First-principles data

Formula	Symmetry	Case	Theory	Remark	Result
substitutional Zr atom in the top layer of Cu(100)	-	-	rev-vdW-DF2	-	height of Zr above the clean surface's top atoms 0.40 Å; displacement of Zr from the lattice site 0.40 Å; distance from Zr to the nearest Cu 2.64 Å; Bader charge of Zr 1.29 e; largest displacement of a host atom 0.08 Å
clean amorphous Al2O3	-	intact adsorbed EtSH, areal coverage of 0.90 per square nanometer	r²SCAN on r²SCAN+rVV10 geometries	one small patch, and a learned potential made the glass; at best metastable, as a reacted form is lower	shift of the vacuum level by the adsorbate (relative to the adsorbate-free surface) -0.92 eV
monoclinic HfO2	P21/c	Mg on Hf's site next to Y on Hf's site, charge 0, spin 1/2, about C1 symmetry, nucleus: O with 1 O at 1.32 Å, 1 Hf at 2.29 Å and 1 Mg at 2.30 Å, with the most spin	r²SCAN on HSE06 geometries	the sign means little, as η is near 1	quadrupole coupling eQVzz/h of ¹⁷O 14.4 MHz
the gas-phase protolysis Ti(CH3)2Cp2 + HI → Ti(CH3)2CpI + CpH	-	-	PBE0-D3(BJ)//ωB97X-D3(BJ)	the same calculation in ωB97M-V missed its lab check on activation energies	transition-state enthalpy at 298 K (relative to the separated reactants, singlet path, step 1 of 2) 76.8 kJ/mol
SiO2-on-silicon system with (001) substrate orientation	-	O atom (bonded to 2 Si at 1.62 to 1.65 Å with an angle of 137°; 2.3 Å from the defect's centre; 1.9 Å into the amorphous SiO2 from the interface) at a Si dangling bond (backed by three O) with added Br (charge 0; 2.9 Å into the amorphous SiO2 from the interface) in a stack	PBEsol ΔSCF on HSE06 geometries	atoms' shifts narrowly missed their lab check; one small model of the interface	core-level O 1s binding-energy shift (relative to the same atom without the defect) 0.28 eV; initial-state part of the O 1s shift (relative to the same atom without the defect) 0.32 eV; final-state (screening) part of the O 1s shift (relative to the same atom without the defect) -0.04 eV
Rh	Fm-3m	randomly placed Ar atoms on Rh sites, 5.8 per 100 lattice sites	DFT-PBEsol	-	root-mean-square displacement of the atoms from their lattice sites 0.09 Å; largest principal strain against the perfect crystal at equal volume (in any cell, uncertain by up to 2 points) 0.3 %
an antiparallel bilayer of CdI2-type PbBr2 in AbC AcB stacking	-	sites lettered from the bottom, anions in capitals	rev-vdW-DF2	not checked against measurements	calculated band gap 2.66 eV
formation of YCl2 and CH3Cl from YCl3 and CH3 via gas-phase abstraction	-	-	transition-state theory with Eckart tunneling on ωB97M-V//ωB97X-D3(BJ)	not checked against measurements	log10 of the rate constant in cm³ molecule⁻¹ s⁻¹ (100 °C, high-pressure limit) -32.0; log10 of the rate constant in cm³ molecule⁻¹ s⁻¹ (200 °C, high-pressure limit) -27.8; log10 of the rate constant in cm³ molecule⁻¹ s⁻¹ (300 °C, high-pressure limit) -25.1; log10 of the rate constant in cm³ molecule⁻¹ s⁻¹ (400 °C, high-pressure limit) -23.2
amorphous InGaO_x (In/Ga = 1/5)	-	In atom (with a share of the trapped electrons; neighbours O at 2.17, 2.21, 2.24, 2.32 and 2.33 Å; nearest metal Ga at 2.66 Å; 1.94 Å from the defect) at an O vacancy holding one H (charge -1; as H on metal; the missing O was bonded to 1 In and 2 Ga; nearest metals Ga at 1.7 Å, In at 1.9 Å, Ga at 2.1 Å, Ga at 3.1 Å and Ga at 3.6 Å)	LAK on r²SCAN geometries	such values missed their lab check, which had only other elements; a learned potential made the glass; metals trap two of the electrons, and in HSE06 such forms are almost never as stable as charge +1	quadrupole coupling C_Q of ¹¹⁵In -251 MHz; field-gradient asymmetry η 0.48
Rh/Hf(0001) (single adatom, B step, triangular microfacet)	-	-	DFT-PBEsol	the same calculation in r2SCAN+rVV10 missed its lab check on barriers	hopping barrier on the upper terrace 0.323 eV; hopping barrier along the step's foot 0.096 eV; barrier for descending the step by a hop, from its upper edge 1.740 eV; Ehrlich-Schwoebel barrier by a hop (descent saddle less terrace saddle) 1.328 eV; barrier for descending the step by exchange, from its upper edge 0.559 eV; Ehrlich-Schwoebel barrier by exchange (descent saddle less terrace saddle) 0.147 eV
solid Os(C5Me5)(C11H11) (C11H11 has SMILES Cc1ccc(C)[c-]2cccc12)	-	molecular crystal, space group P21/c, 4 formula units per primitive cell, hypothetical packing copied from the Ru analogue	PBE0-D4//rev-vdW-DF2	the same calculation in rev-vdW-DF2 missed its lab check on differences between like compounds	static sublimation energy (no vibrations) 104.7 kJ/mol; sublimation enthalpy at 298 K (estimated as the static energy minus 2RT) 99.7 kJ/mol; D4 dispersion part of the static sublimation energy 125.4 kJ/mol
gas-phase Si2H6 activation by IrCl3 through oxidative addition to yield Ir(SiH3)2Cl3	-	-	PW6B95-D3(BJ)//ωB97X-D3(BJ)	the same calculation in ωB97M-V missed its lab check on activation energies; strong spin-orbit coupling is left out	activation enthalpy at 298 K (from separated reactants, triplet path) -122.9 kJ/mol
W	Pm-3n	Ca migration by the vacancy mechanism, on W's site, paired with a vacancy of W	DFT (r2SCAN)	not checked against measurements	migration barrier (along [010]) 4.23 eV; upper bound on the migration barrier (in all three dimensions) 4.85 eV; top of the highest hop in which the guest moves (above the lowest guest-vacancy pair) 3.77 eV; solute-vacancy binding energy (positive if they attract) 2.07 eV
alpha-cristobalite SiO2 (101) surface, single silanol coverage 4.9 /nm²	-	reaction O-Sb(OEt)2* + H2S → O-Sb(OEt)(SH)* + EtOH (co-reactant's ligand exchange; following O-H* + Sb(OEt)3 → O-Sb(OEt)2* + EtOH; the grafted Sb is bonded to one O of the surface), surface supercell of 1.63 nm²	ωB97M-V//r²SCAN+rVV10 with a CCSD(T) cluster correction	r2SCAN+rVV10 missed its lab check on barriers	activation barrier (from the adsorbed state) 0.57 eV; transition-state energy (relative to the separated reactants) 0.16 eV; reverse barrier (from the adsorbed products) 0.06 eV; overall barrier (largest rise from any state to a later one, desorption included) 0.57 eV
H3O⁺-assisted cleavage of the Al–N bond by HF in water for the Al(OH)F(H2O)-NHAl(OH)2(H2O) cluster model of AlN	-	3 additional explicit water molecules, 1 M preassociated etchant, incoming ligand binds to the metal first	ωB97M-V/SMD//B3LYP-D4	this method missed its lab check; the change with temperature is unreliable; the metal has fewer neighbors than in many solids, so may react far more easily than its film; the metal may hold too few waters; ωB97M-V's barriers on metals are below measured ones; forms with a further bridge, which can be much lower, were left out	Gibbs energy barrier at 80 °C (largest rise from the reactants or any minimum reached first) 54.0 kJ/mol; log10 of the Eyring rate per bond in s⁻¹ (80 °C, 1 mol/L of preassociated etchant) 4.9
hexagonal La2O3	P-3m1	Ti on La's site, charge +2, spin 1/2, about Cs symmetry, nucleus: O with 4 La at 2.37 to 2.44 Å, 2.96 Å from the atom with the most spin, mean of 2 alike	r²SCAN on HSE06 geometries	in a test radical the isotropic part was over 25% off the all-electron value	isotropic ¹⁷O hyperfine coupling a -3.82 MHz; axial ¹⁷O hyperfine coupling b (A∥ = a + 2b) -5.00 MHz
AlN(0001), with three F for every four top Al atoms	-	C atom (bonded to 3 H and Ga, and to Al of the surface; C-Ga 2.10 Å, C-surface Al 2.08 Å) of intact adsorbed GaMe3, coverage 1.00 per nm²	r²SCAN+rVV10	the slab has an unscreened polarization field; at best metastable, as a reacted form is lower; a bond of the surface opens	shortest bond length C-H 1.09 Å; longest bond length C-H 1.11 Å; height above the adsorbate-free surface's top heavy atom 0.4 Å
the gas-phase protolysis SiCl(OH)3 + H2O → Si(OH)4 + HCl	-	-	ωB97M-V//ωB97X-D3(BJ)	this method missed its lab check on activation energies; part of the path wasn't followed, so the barrier may be higher	activation enthalpy at 298 K (from separated reactants, singlet path) 45.9 kJ/mol
amorphous indium gallium zinc oxide with an atomic ratio of In:Ga:Zn = 1:4:1	-	Ga atom (neighbours O at 1.83, 1.85, 1.85, 2.01 and 2.17 Å; nearest metal Ga at 2.93 Å), undefected host, quenched structure no. 7	r²SCAN ΔSCF	not checked against measurements; a learned potential made the glass	core-level Ga 2p binding-energy shift (relative to its element's mean in the defect-free film) -0.14 eV
amorphous indium gallium zinc oxide with an atomic ratio of In:Ga:Zn = 2:1:3	-	Zn atom (with a share of the trapped electrons; neighbours O at 1.95, 2.02 and 2.03 Å; nearest metal Ga at 2.53 Å; 1.72 Å from the defect) at an O vacancy (charge 0; the missing O was bonded to 1 Ga and 3 Zn; nearest metals Ga at 1.6 Å, Zn at 1.7 Å, Zn at 1.9 Å, Zn at 2.4 Å and Zn at 3.4 Å)	LAK ΔSCF on r²SCAN geometries	not checked against measurements; a learned potential made the glass	core-level Zn 2p binding-energy shift (relative to its element's mean in the defect-free film) -0.19 eV
wurtzite GaN	P63mc	As on N's site next to Fe on Ga's site, in its lowest form at each charge	hybrid DFT (HSE06)	not checked against measurements	transition level above valence band (0/-1) 2.65 eV; pressure coefficient of the transition level's height above the valence band (0/-1) 8 meV/GPa; pressure coefficient of the transition level's depth below the conduction band (0/-1) 30 meV/GPa
H/Si(100)-(2×1) at 1 ML coverage (one H on each dimerized Si)	-	band of the bend of CH bonded to two C (mixed with the C-C stretch of CH bonded to two C; the 2nd highest in wavenumber of 9 such; one mode per cell) at the reacting site after the step Si-H* + SiPh(OMe)3 → Si-SiPh(OMe)2* + MeOH, simulation cell of 1.2 nm²	r²SCAN+rVV10	the product may have lower forms	harmonic wavenumber 1457 cm-1
Si dangling bond back-bonded to two Si and one O near the HfO2/Si(001) interface	-	0.4 Å into the Si from interface 1, the upper (001) face of Si against HfO2, total charge 0, reaction: Si• + NH3 → Si-NH2 + H	LC-ωPBE	one path at one site in one model; the bonds that change differ from those named; the released atom ends up bonded, not free; the products have a lower arrangement; not checked against measurements	energy of the final state relative to the neutral dangling bond alone and NH3 in the gas 0.44 eV
dissociation of adsorbed HI into adsorbed H and I on the Si-terminated (112) surface of tetragonal MoSi2 precovered with 6.5 I per nm²	-	A = 1.24 nm²	harmonic transition-state theory on r²SCAN+rVV10//rev-vdW-DF2	the same calculation in rev-vdW-DF2 missed its lab check on clean surfaces' barriers; the surface itself rearranges; the layer rearranges into a lower form than its reference; the layer rearranges into a higher form than its reference, and a lower one may exist; the layer has a lower arrangement that the search missed	log10 of the backward rate constant in s⁻¹ (300 °C, per site at unit coverages) 5.0
Si3H8* → SiH3SiH2SiH2* + H* on F-precovered, Si-terminated Mo3Si(110) (14.8 F/nm²)	-	A = 1.35 nm²	rev-vdW-DF2	this method missed its lab check on clean surfaces' barriers; the surface itself rearranges; the layer rearranges into a lower form than its reference; the layer has a lower arrangement that the search missed; counts from the reactant's rearranged layer; the top may be too high, as its layer is in a higher form than the reactant's; may include a further rebuilding of the surface	reverse activation barrier from the separately adsorbed products 0.92 eV
Mo(110), with half a layer of O in threefold hollows (2×1)	-	N atom (in C8H21N2Si; bonded to H, C and Si) of reacted SiH2(NHtBu)2 (split into C8H21N2Si (on O) and H (on Mo)), coverage 0.55 per nm²	RPBE ΔSCF on r²SCAN+rVV10 geometries	its lab check passed, but had no case like this; other products may be lower	core-level N 1s binding energy (from the Fermi level, calibrated to one measured line) 398.55 eV
β-N4Si3	-	Mg-C pair (Mg_Si–C_Si), charge -1, spin 1/2, about C1 symmetry, nucleus: C with 3 N at 1.31 to 1.42 Å, part of the defect, 2.65 Å from the atom with the most spin	hybrid DFT (HSE06)	-	principal ¹³C hyperfine value (smallest in size) -0.44 MHz; principal ¹³C hyperfine value (middle in size) -0.67 MHz; principal ¹³C hyperfine value (largest in size) 1.40 MHz; core-polarization part of the isotropic ¹³C hyperfine coupling -0.04 MHz
tetragonal N2TaTi	I4_1/amd	Bi on the Ta site (Bi_Ta), chemically ordered alloy	RPBE on r²SCAN geometries	not checked against measurements	solution energy (against bulk Bi and bulk Ta) 6.72 eV
cubic RuSi	Pm-3m	Hf on the Ru site (Hf_Ru)	PBEsol on r²SCAN geometries	not checked against measurements; may not be converged with the cell's size	solution energy (against bulk Hf and bulk Ru) 2.31 eV
clean NiO(100)	-	etch step CH3F(g) → CH3 (on 1 Ni) + F (on 1 Ni) (CH3F breaking its C-F bond), cell area 1.38 nm²	r²SCAN+rVV10	no Hubbard U	F-C distance at the transition state (a bond that the reaction breaks) 2.24 Å; lower bound on the transition state's imaginary frequency 346 cm-1
single Pb adatom on the Ru(0001) surface	-	-	r²SCAN+rVV10	this method missed its lab check on barriers; the program warned about an electronic state	hopping diffusion barrier in the easiest direction 0.054 eV
vacant In site near the interface of HfO2 with In-terminated InAs(001)	-	6.7 Å into the InAs from interface 2, the lower cation-terminated (001) face of InAs against HfO2, at a site bonded to 4 As, Fermi level at the VBM of InAs, against tetragonal In	HISS	one site in one model; a hybrid's energy for a metal is a doubtful reference; not checked against measurements	formation energy (charge -2) 5.07 eV; formation energy (charge -3) 5.87 eV